Computed values

rev-vdW-DF2//r²SCAN+rVV10 gives the reaction PhSH → SPh* + H* (by S-H scission, opening one of the surface's Si-O bonds; PhSH = benzenethiol) on methylated a-SiO2 slab modeling SiOCH, bearing 2.8 Si-CH3 groups and 1.4 OH groups per nm² (1.45 nm² periodic slab model) (remark: r2SCAN+rVV10 missed its lab check on barriers; one patch of a glass that a learned potential made; the saddle may be that of another motion; the slab may have a lower form) a ΔE‡ (from the adsorbed state) of 2.13 eV and an apparent barrier (transition state vs. separated reactants) of 1.35 eV.